Computed values

HSEsol gives orthorhombic BaAg₄Te₃ in Cmcm a magnetic moment of 0.00 μB per atom. DFT (r2SCAN) predicts that tetragonal ScCu₆Si₂ in P4/mmm has a magnetic moment of 0.00 μB per atom. HSE06+D3 gives tetragonal BaAgSeF in P4/nmm a magnetic moment of 0.00 μB per atom. r2SCANh gives orthorhombic NaInSn₂ in P2₁2₁2₁ a magnetic moment of 0.00 μB per atom. DFT (r2SCAN) gives rhombohedral Sr₂Ta₁₅O₃₂ in R-3 a magnetic moment of 0.00 μB per atom. hybrid DFT (HSE06) gives KGaPH in P3m1 a magnetic moment of 0.00 μB per atom. DFT (r2SCAN) gives orthorhombic BiCu₃S₄ in Pmn2₁ a magnetic moment of 0.00 μB per atom. r2SCAN+rVV10 predicts that SrCu2As2 in I4/mmm has a magnetic moment of 0.00 μB per atom. r2SCAN+rVV10 predicts that Mg2ScCr3S8 in R-3m has a magnetic moment of 0.00 μB per atom. DFT (r2SCAN) predicts that cubic Li₂CuSn in Fm-3m has a magnetic moment of 0.00 μB per atom. HSEsol predicts that triclinic KAgNb₄P₂S₂₀ in P1 has a magnetic moment of 0.00 μB per atom. hybrid DFT (HSE06) predicts that rhombohedral In₆WO₁₂ in R-3 has a magnetic moment of 0.00 μB per atom.